reaction Ir(cyclo[CCH2CH2CHCHCH2CH2CH])(Cp)* → Ir(Cp)* + cyclo[CCH2CH2CHCHCH2CH2CH]* on Ir(100)
functional: optB88-vdW//rev-vdW-DF2
remark: the same calculation in rev-vdW-DF2 missed its lab check; an adsorbate's ring lies on the surface, and has nearly left its metal; the saddle is mainly another motion than the bond's breaking; further bonds break past the saddle
ETS − EIS, with the adsorbed reactant as initial state: 0.93 eV

splitting of SiH(CH3)3* into SiH(CH3)2* and CH3* on the (110) face of molybdenum with preadsorbed iodine at 5.3 × 10¹⁴ cm⁻², surface cell area 1.12 nm²
functional: rev-vdW-DF2
remark: this method missed its lab check on clean surfaces' barriers; the barrier may be too high, as the path starts above the reactants' lowest state; the layer rearranges into a higher form than its reference, and a lower one may exist; only an estimate, as no saddle converged
ETS − EIS, with the adsorbed reactant as initial state: 1.10 eV
apparent activation barrier, referenced to the gas-phase reactant: 0.77 eV
transition-state energy relative to that on the clean surface, both referenced to the gas phase: 0.52 eV

decomposition of surface-bound HCHO to surface-bound HCO and hydrogen adatom on Rh(100)
functional: RPBE//rev-vdW-DF2
ETS − EIS, with the adsorbed reactant as initial state: 0.11 eV
apparent activation barrier, referenced to the gas-phase reactant: -0.53 eV

reaction Ru(C6H6)(chd)* → Ru(chd)* + C6H6* on Ru(10-11), chd: 1,3-cyclohexadiene
functional: r2SCAN+rVV10//rev-vdW-DF2
remark: the same calculation in rev-vdW-DF2 missed its lab check; the path may rise further; only an estimate, as no saddle converged; further bonds break past the saddle
ETS − EIS, with the adsorbed reactant as initial state: 0.59 eV
apparent activation barrier, referenced to the gas-phase reactant: -1.76 eV

the reaction SiH3Cl* → SiH2Cl* + H* on Si-terminated PtSi(011) (axes b < a < c) precovered with 5.1 F per nm², 1.58 nm² cell
functional: optB88-vdW//rev-vdW-DF2
remark: the same calculation in rev-vdW-DF2 missed its lab check on clean surfaces' barriers; the top lies below the separated reactants or products
ETS − EIS, with the adsorbed reactant as initial state: 0.55 eV

W(CH3)6(ads) → W(CH2)(CH3)5(ads) + H(ads) on Si-terminated tetragonal WSi2(112), CH3-precovered at 4.8 nm⁻², surface cell area 1.24 nm²
functional: RPBE//rev-vdW-DF2
remark: a lower path, on which other bonds change too, may exist; the reactant is unbound in this method, so this means little
ETS − EIS, with the adsorbed reactant as initial state: 2.95 eV

reaction Al(CH3CH(CH2)CH3)(Cp)* → Al(Cp)* + CH3CH(CH2)CH3* on Al/Cu-terminated η2-CuAl(001) (axes b < c < a)
functional: rev-vdW-DF2
remark: this method missed its lab check
ETS − EIS, with the adsorbed reactant as initial state: 0.39 eV

Cl transfer to the surface (MoCl5* → MoCl4* + Cl*) on the Si-terminated Mo3Si(110) slab with a preadsorbed H layer of 14.8 atoms nm⁻², surface cell area 1.35 nm²
functional: optB88-vdW//rev-vdW-DF2
remark: the same calculation in rev-vdW-DF2 missed its lab check on clean surfaces' barriers; the layer rearranges into a higher form than its reference, and a lower one may exist; a lower path, on which other bonds change too, may exist
ETS − EIS, with the adsorbed reactant as initial state: 0.38 eV
transition-state energy relative to that on the clean surface, both referenced to the gas phase: 0.84 eV

conversion of cyclo[CH2CH2CH2CH2CH2]* to cyclo[CH2CH2CH2CH2CH]* plus H* on the (210)-oriented, Si-terminated HfSi slab (axes b < c < a)
functional: r2SCAN+rVV10//rev-vdW-DF2
remark: the same calculation in rev-vdW-DF2 missed its lab check
ETS − EIS, with the adsorbed reactant as initial state: 1.02 eV
apparent activation barrier, referenced to the gas-phase reactant: 0.35 eV

CH3CH(CH2)CH3 ligand loss, Al(CH3CH(CH2)CH3)Cl2* → AlCl2* + CH3CH(CH2)CH3*, on the Al/Ru-terminated (110) face of RuAl
functional: rev-vdW-DF2
remark: this method missed its lab check
ETS − EIS, with the adsorbed reactant as initial state: 0.54 eV
apparent activation barrier, referenced to the gas-phase reactant: -2.03 eV

the reaction CH3CH2CH2CH* → CH3CH2CH2C* + H* on Si-terminated hexagonal MoSi2(10-11)
functional: RPBE//rev-vdW-DF2
ETS − EIS, with the adsorbed reactant as initial state: 1.07 eV

reaction Ni(EtCp)2* → Ni(EtCp)* + (EtCp)* on Ni/Si-terminated NiSi(111) precovered with 3.9 I per nm², surface cell area 1.54 nm²
functional: optB88-vdW//rev-vdW-DF2
remark: the same calculation in rev-vdW-DF2 missed its lab check on clean surfaces' barriers; the barrier may be too high, as the path starts above the reactants' lowest state
ETS − EIS, with the adsorbed reactant as initial state: 1.40 eV

Al(CH3)2Cl* → Al(CH3)Cl* + CH3* on θ-CuAl2(001) (Al-terminated) with 2.2 dmap/nm² preadsorbed, 1.83 nm² cell, dmap: 1-dimethylamino-2-propoxide
functional: r2SCAN+rVV10//rev-vdW-DF2
remark: the same calculation in rev-vdW-DF2 missed its lab check on clean surfaces' barriers; the surface itself rearranges; the layer rearranges into a higher form than its reference, and a lower one may exist; getting through the layer probably has a higher barrier
ETS − EIS, with the adsorbed reactant as initial state: 1.02 eV
apparent activation barrier, referenced to the gas-phase reactant: -0.50 eV

reaction Hf(CH3O)(MeCp)2(CH3)* → Hf(CH3O)(MeCp)(CH3)* + (MeCp)* on Hf/N-terminated HfN(100)
functional: RPBE//rev-vdW-DF2
remark: only an estimate, as no saddle converged; the reactant is unbound in this method, so this means little
ETS − EIS, with the adsorbed reactant as initial state: 0.24 eV

surface decomposition of Ni(C2H5)Cl* to Ni(C2H4)Cl* + H* on the Al termination of Ni2Al3(10-11)
functional: RPBE//rev-vdW-DF2
remark: the barrier may be too low, as DFT didn't follow the whole path
ETS − EIS, with the adsorbed reactant as initial state: 0.40 eV

reaction CoCp(CO)2* → CoCp(CO)* + CO* on Si-terminated CoSi2(111) precovered with 3.4 (Cp) per nm², surface cell area 1.49 nm²
functional: optB88-vdW//rev-vdW-DF2
remark: the same calculation in rev-vdW-DF2 missed its lab check on clean surfaces' barriers; the barrier may be far too high, as the path may not begin at the reactant's lowest pose; the layer rearranges into a higher form than its reference, and a lower one may exist; the search may have missed a lower arrangement of the layer
ETS − EIS, with the adsorbed reactant as initial state: 1.45 eV
apparent activation barrier, referenced to the gas-phase reactant: 0.61 eV

decomposition of surface-bound CH2C(O)CHC(O)O to surface-bound CHC(O)CHC(O)O and hydrogen adatom on Pt(111)
functional: rev-vdW-DF2
remark: this method missed its lab check
ETS − EIS, with the adsorbed reactant as initial state: 0.99 eV

surface reaction AlCl_ad → Al_ad + Cl_ad on the Al termination of NiAl(100)
functional: optB88-vdW//rev-vdW-DF2
remark: the same calculation in rev-vdW-DF2 missed its lab check
ETS − EIS, with the adsorbed reactant as initial state: 0.50 eV
apparent activation barrier, referenced to the gas-phase reactant: -2.13 eV

reaction TaCp(CO)3* → Ta(CO)3* + (Cp)* on N-terminated ε-TaN(10-11)
functional: optB88-vdW//rev-vdW-DF2
remark: the same calculation in rev-vdW-DF2 missed its lab check
ETS − EIS, with the adsorbed reactant as initial state: 0.23 eV

the reaction Al(CH3)2Cl* → Al(CH3)Cl* + CH3* on Al-terminated γ-TiAl(110) precovered with 8.8 CH3 per nm², 1.37 nm² cell
functional: r2SCAN+rVV10//rev-vdW-DF2
remark: the same calculation in rev-vdW-DF2 missed its lab check on clean surfaces' barriers; the surface itself rearranges; the layer rearranges into a lower form than its reference; an adsorbed state may be short-lived; the layer has a lower arrangement that the search missed; the barrier may be too high, as the path starts above the reactants' lowest state; the saddle has no imaginary mode on a rigid slab; counts from the reactant's rearranged layer; the top may be too high, as its layer is in a higher form than the reactant's; the search may have missed a lower arrangement of the layer; may include a further rebuilding of the surface; the layer is metastable; DFT didn't follow the whole path; the slab's lower magnetic state isn't used
ETS − EIS, with the adsorbed reactant as initial state: 0.41 eV

surface decomposition of C2H6* to C2H5* + H* on the Si termination of Mo5Si3(110)
functional: RPBE//rev-vdW-DF2
remark: the barrier may be too low, as DFT didn't follow the whole path; the reactant is unbound in this method, so this means little
ETS − EIS, with the adsorbed reactant as initial state: 1.36 eV

the reaction Zr(C2H5)CpCl2* → Zr(C2H4)CpCl2* + H* on Al-terminated D023-ZrAl3(110)
functional: r2SCAN+rVV10//rev-vdW-DF2
remark: the same calculation in rev-vdW-DF2 missed its lab check; a bond is so stretched that an adsorbate may be little more than its pieces; the barrier may be too low, as DFT didn't follow the whole path; the barrier may be far too high, as the path may not begin at the reactant's lowest pose
ETS − EIS, with the adsorbed reactant as initial state: 1.08 eV

splitting of Ni(CH2CHCH2)* into Ni* and CH2CHCH2* on Si-terminated NiSi2(111) precovered by 7.8 Si per square nanometre, surface cell area 1.15 nm²
functional: rev-vdW-DF2
remark: this method missed its lab check on clean surfaces' barriers; the surface itself rearranges; the saddle has no imaginary mode on a rigid slab; DFT didn't follow the whole path
ETS − EIS, with the adsorbed reactant as initial state: 1.22 eV
reverse Ea relative to isolated adsorbed products: 1.56 eV

dissociation of adsorbed cyclo[C(CH3)(SiI2)CHCHCHCH] into adsorbed MeCp and adsorbed SiI2 on Si-terminated ZrSi2(021), with axes c < a < b
functional: RPBE//rev-vdW-DF2
ETS − EIS, with the adsorbed reactant as initial state: 0.12 eV

reaction Ti(CH3)2Cp2* → Ti(cyclo[CCHCHCHCH])(CH3)2(Cp)* + H* on Si-terminated C54-TiSi2(111) precovered with 5.5 I per nm², surface cell area 1.82 nm²
functional: RPBE//rev-vdW-DF2
remark: the surface itself rearranges; the layer rearranges into a higher form than its reference, and a lower one may exist; the reactant is unbound in this method, so this means little
ETS − EIS, with the adsorbed reactant as initial state: 2.95 eV

SiH3Br* → SiH3* + Br* on the Sc/Si-terminated ScSi(010) surface (lattice constants c < a < b)
functional: rev-vdW-DF2
remark: this method missed its lab check; the saddle has no imaginary mode on a rigid slab; it probably has a faster way to split; the saddle is mainly another motion than the bond's breaking
ETS − EIS, with the adsorbed reactant as initial state: 0.01 eV
apparent activation barrier, referenced to the gas-phase reactant: -1.70 eV

dissociation of adsorbed Si3H8 into SiH3SiH2SiH2* and H* on Ni-terminated δ-Ni2Si(100) (lattice parameters b < a < c) bearing 5.7 Cl atoms per nm², surface cell area 1.05 nm²
functional: r2SCAN+rVV10//rev-vdW-DF2
remark: the same calculation in rev-vdW-DF2 missed its lab check on clean surfaces' barriers; an adsorbed state may be short-lived; it may split as it lands
ETS − EIS, with the adsorbed reactant as initial state: 0.01 eV